amorphous SiC:H with a hydrogen content of 42 at.% (simulation cell Si40C44H60), reaction Si-H + HBr → Si-Br + H2 of one molecule with one Si-H bond, at one 1.49 Å bond picked for a low transition state, with the attacked Si bonded to 1 H and 3 C, and the leaving H to 1 Si, with the molecule beside it, before it reacts by r2SCAN+rVV10 (remark: the glass is a bond-switching model) → distance between the attacked Si and the leaving H 1.52 angstrom, Si–Br distance (attacked atom to the molecule's Br) 3.67 angstrom, d(Br_molecule–H_transferred) 1.47 angstrom, distance between the leaving H and the transferred H 1.50 angstrom